DFT results

PrOs2Si2 in I4/mmm / r²SCAN / intensity reflection coefficient at 450 nm: 37 % / intensity reflection coefficient at 550 nm: 38 % / intensity reflection coefficient at 633 nm: 40 % / intensity reflection coefficient at 650 nm: 41 %
monoclinic GaCuCa2 in No. 11 / r²SCAN / intensity reflection coefficient at 450 nm: 57 % / intensity reflection coefficient at 550 nm: 61 % / intensity reflection coefficient at 633 nm: 66 % / intensity reflection coefficient at 650 nm: 67 %